Computed values

| crystal | symmetry | system | functional | remark | ΔHf [eV per atom] |
|---|---|---|---|---|---|
| Sr₃CaCuAgSb₂ | Pmm2 | 1:1 superlattice | WC | doubtful: it includes the strain energy of another functional's geometry | -0.62 |
| Y₂SnGe | C2/m | 2:2 superlattice | PBEsol | - | -0.90 |
| L12 VCo₃ | - | - | HSE06 | doubtful: it includes the strain energy of another functional's geometry | 0.34 |
| LaNbO4 | Cmc21 | - | HSE06 | - | -3.31 |
| RuNiAu₂ | P4mm | - | PBEsol | - | 0.18 |
| Mn₂FeNi | Cmmm | - | r2SCAN-L | doubtful: it includes the strain energy of another functional's geometry | 0.15 |
| Na₂Sr₂ZnHgBi₂ | P4̄m2 | 2:2 superlattice | PET-MAD-S 1.6 (machine-learned potential) | - | -0.58 |
| Zn2Cd2SSeTe2 | P-4 | 2 + 2 superlattice | PET-MAD-S 1.6+D3(BJ) (machine-learned potential) | - | -0.68 |
| HfZrInN | P2/m | 1:1 superlattice | MS0 | doubtful: it includes the strain energy of another functional's geometry | -1.09 |
| Fe₄Co₂SiGe | P4̄m2 | 1:1 superlattice | PET-OMat-S (machine-learned potential) | - | -0.27 |
| CsScTe₂ | R3̄m | - | r2SCAN | - | -1.48 |
| SrCaMo₂O₈ | I4̄ | 1:1 superlattice | PBEsol | - | -2.59 |
| Ag₂In₂SeSTe₂ | R3m | 2:2 superlattice | MS-PBEl | doubtful: it includes the strain energy of another functional's geometry | -0.23 |
| MoPdCo2Ge2 | P4mm | - | PET-OMat-S (machine-learned potential) | - | -0.15 |
| Al₂S₂Te | I4₁md | - | PBEsol | - | -0.86 |
| Sr4CuAuBi2 | P4/mmm | 1 + 1 superlattice | PBEsol | - | -0.65 |